Calculated properties

HoAlO3 (Pnma); HSE (remark: 4f levels left out); computed energy gap: 7.6 eV
L12 Ni3Ge; G₀W₀@r²SCAN; G0W0 electron lifetime at 2 eV: 7.4 fs; electron inelastic mean free path λ at 2 eV in the G0W0 approximation: 7.0 nm; electron inelastic mean free path λ at 5 eV in the G0W0 approximation: 1.9 nm; inelastic lifetime τ of 2 eV holes in the G0W0 approximation: 2.2 fs; inelastic mean free path (IMFP) of 2 eV holes from G₀W₀: 0.4 nm
CoAl6 (Cmcm, orthorhombic); r²SCAN+rVV10; total magnetic moment per atom: 0.0 μB/atom
NaCr2Te4 (P2/m); r²SCAN; modulus of rigidity: 14 GPa; Young's modulus: 37 GPa
TbOF (P21/c); r²SCAN+rVV10; V/N: 14 A^3/atom
Ta3Ga2 (P4/mbm), (111) surface; r²SCAN; specific surface energy: 2.6 J m-2
PrNHCl (Pnma, orthorhombic); HSE (remark: 4f levels left out); computed smallest direct gap: 4.53 eV
Ca2AlPN4 (Pmmn, orthorhombic), (001) surface; r²SCAN; ionization potential: 4.6 eV
La2Rh4Zn3 (Cmce, orthorhombic); r²SCAN; modulus of rigidity: 37 GPa; Young's modulus: 102 GPa
NdFeO3 (Pnma); r²SCAN (remark: 4f moments left out); total magnetic moment per atom: 0.0 μB/atom
MgHg3S4 (P-43m); r²SCAN; formation enthalpy: -0.6 eV atom⁻¹
La3Cu4As4O2 (I4/mmm, tetragonal); r²SCAN; total magnetic moment per atom: 0.0 μB/atom